Computed values

amorphous SiO2 with 4.1 OH per nm², reaction [C4H10O2Si]H* + Hf(NMe2)4 → [C4H10O2Si]Hf(NMe2)3* + HNMe2 (Hf(NMe2)4 = tetrakis(dimethylamido)hafnium) at a full inhibitor layer of butyltrihydroxysilane (bound by Si(nBu)(OH)3 + H* → SiC4H11O2* + H2O; 2.8 per nm²), less one molecule per cell,, 1.45 nm² cell, gas at 10 Pa | transition-state theory on rev-vdW-DF2//r2SCAN+rVV10 (remark: not checked against measurements; from a constrained structure, not a true saddle; one patch of a glass that a learned potential made; the slab has a lower form; with estimated vibrations) | log10 of the net turnover frequency in s⁻¹ at 150 °C, neglecting competing reactions: 3.8 | log10 of the net turnover frequency in s⁻¹ at 250 °C, neglecting competing reactions: 2.2 | log10 of the net turnover frequency in s⁻¹ at 350 °C, neglecting competing reactions: 1.0
bare Ru(0001), reaction [C2H5O]* + Hf(NMe2)4 → NMe2* + [C2H5O]Hf(NMe2)3 (Hf(NMe2)4 = tetrakis(dimethylamido)hafnium) at a full inhibitor layer of ethanol (bound by EtOH → C2H5O* + ½ H2; 5.7 per nm²), 1.57 nm² cell, gas at 10 Pa | transition-state theory on optB88-vdW//r2SCAN+rVV10 (remark: not checked against measurements; from a constrained structure, not a true saddle; the separated products may be too high; the top may be a constrained point on the way into the layer; with estimated vibrations) | log10 of the net turnover frequency in s⁻¹ at 150 °C, neglecting competing reactions: -17.6 | log10 of the net turnover frequency in s⁻¹ at 250 °C, neglecting competing reactions: -15.5 | log10 of the net turnover frequency in s⁻¹ at 350 °C, neglecting competing reactions: -14.0
bare amorphous HfO2, reaction [C4H9S]* + MoCl5 → Cl* + [C4H9S]MoCl4 at a full inhibitor layer of butanethiol (bound by BuSH → C4H9S* + H*; 0.8 per nm²), 1.19 nm² cell, gas at 10 Pa | transition-state theory on optB88-vdW//r2SCAN+rVV10 (remark: not checked against measurements; one patch of a glass that a learned potential made; with estimated vibrations) | log10 of the net turnover frequency in s⁻¹ at 250 °C, neglecting competing reactions: 1.6 | log10 of the net turnover frequency in s⁻¹ at 400 °C, neglecting competing reactions: 3.8 | log10 of the net turnover frequency in s⁻¹ at 550 °C, neglecting competing reactions: 4.0
a-Al2O3 with a surface OH coverage of 7.2 per nm², reaction Mo(CO)6 → Mo(CO)5* + CO at a full inhibitor layer of butanoic acid (bound by nPrCOOH + OH* → C4H7O2* + H2O; 4.5 per nm²), less one molecule per cell,, cell footprint 1.11 nm², gas pressure set to 10 Pa | transition-state theory on HSE06-D3(BJ)//r2SCAN+rVV10 (remark: not checked against measurements; an unconfirmed saddle; one patch of a glass that a learned potential made; the reference layer relaxed to a lower form; the slab has a lower form; with estimated vibrations) | log10 of the net turnover frequency in s⁻¹ at 150 °C, neglecting competing reactions: -16.7 | log10 of the net turnover frequency in s⁻¹ at 250 °C, neglecting competing reactions: -13.7 | log10 of the net turnover frequency in s⁻¹ at 350 °C, neglecting competing reactions: -11.7
a-Si3N4 with 4.3 NH2/nm² and 4.3 NH/nm², reaction Mo(CO)6 → Mo(CO)5* + CO at a full inhibitor layer of hexafluoroacetylacetone (enol) (bound by Hhfac + NH2* → C5HO2F6* + NH3; 1.7 per nm²), cell footprint 1.16 nm², gas pressure set to 10 Pa | transition-state theory on HSE06-D3(BJ)//r2SCAN+rVV10 (remark: not checked against measurements; its edge-sharing tetrahedra may be unusually reactive; one patch of a glass that a learned potential made; the slab has a lower form; with estimated vibrations) | log10 of the net turnover frequency in s⁻¹ at 150 °C, neglecting competing reactions: -20.9 | log10 of the net turnover frequency in s⁻¹ at 250 °C, neglecting competing reactions: -17.0 | log10 of the net turnover frequency in s⁻¹ at 350 °C, neglecting competing reactions: -14.3
clean (110) facet of W, reaction Mo(MeCp)(CO)2(NO) → Mo(MeCp)(CO)(NO)* + CO* (Mo(MeCp)(CO)2(NO) = dicarbonyl(methylcyclopentadienyl)(nitrosyl)molybdenum) at a full inhibitor layer of (dimethylamino)trimethylsilane (bound by SiMe3(NMe2) → SiC5H14N* + ½ H2; 2.0 per nm²), cell footprint 1.48 nm², gas pressure set to 10 Pa | transition-state theory on optB88-vdW//r2SCAN+rVV10 (remark: not checked against measurements; from a constrained structure, not a true saddle; other bonds change too; the inhibitors move aside, over an unknown barrier; the top may be a constrained point on the way into the layer; with estimated vibrations) | log10 of the net turnover frequency in s⁻¹ at 150 °C, neglecting competing reactions: -3.0 | log10 of the net turnover frequency in s⁻¹ at 250 °C, neglecting competing reactions: -2.8 | log10 of the net turnover frequency in s⁻¹ at 350 °C, neglecting competing reactions: -2.6
clean (110) facet of Mo, reaction Hf(NMe2)4 → C8H23HfN4* + H* (by C-H scission; Hf(NMe2)4 = tetrakis(dimethylamido)hafnium), cell footprint 1.12 nm², gas pressure set to 10 Pa | transition-state theory on optB88-vdW//r2SCAN+rVV10 (remark: r2SCAN+rVV10 missed its lab check on sticking probabilities) | log10 of the net turnover frequency in s⁻¹ at 150 °C, neglecting competing reactions: 4.1 | log10 of the net turnover frequency in s⁻¹ at 250 °C, neglecting competing reactions: 4.1 | log10 of the net turnover frequency in s⁻¹ at 350 °C, neglecting competing reactions: 4.0 | log10 of the net turnover frequency in s⁻¹ at 450 °C, neglecting competing reactions: 4.0
a-Ta2O5 with a surface OH coverage of 4.7 per nm², reaction O-H* + RuO4 → O-RuO3(OH)*, cell footprint 1.27 nm², gas pressure set to 10 Pa | transition-state theory on HSE06-D3(BJ)//r2SCAN+rVV10 (remark: r2SCAN+rVV10 missed its lab check on sticking probabilities; a lower path may exist; one patch of a glass that a learned potential made; the product can fall back, so it assumes a further step that takes 1 s; the slab has a lower form) | log10 of the net turnover frequency in s⁻¹ at 150 °C, neglecting competing reactions: -22.0 | log10 of the net turnover frequency in s⁻¹ at 250 °C, neglecting competing reactions: -20.4 | log10 of the net turnover frequency in s⁻¹ at 350 °C, neglecting competing reactions: -19.2 | log10 of the net turnover frequency in s⁻¹ at 450 °C, neglecting competing reactions: -18.4